DFT results

r2SCAN run on ordered Cd0.75Zn0.25Te0.5Se0.5 (space group Pm), ordered, space group P1, 58% unlike pairs finished: conduction-band effective mass = 0.10 m_e
r2SCAN+D3(BJ)-ATM+SOC run on BaMg2Si2O7 (space group C2/c), uniaxial [100] strain of -1% finished: conduction-band effective mass = 0.43 m_e
PBEsol run on ordered In0.125Ga0.375Al0.5N (space group P3m1) finished: conduction-band effective mass = 0.28 m_e
TASK run on CdB2GeO6 (space group R-3) finished: conduction-band effective mass = 0.52 m_e
HSE06+D3 run on TiPt2S6 (space group R-3) finished: conduction-band effective mass = 1.35 m_e
PBEsol run on SrAgTeBr (space group P4/nmm), cell parameters taken from SrAgTeCl (remark: doubtful: two programs disagree under PBEsol) finished: conduction-band effective mass = 0.24 m_e
rVV10 run on C8H7BrO2 (space group P-1) finished: conduction-band effective mass = 6.04 m_e
PBEsol+D3(BJ) run on indium monotelluride (space group C2/m) finished: conduction-band effective mass = 0.10 m_e; vs measured: InTe (tetragonal, I4/mcm): electron mass 0.09 m_e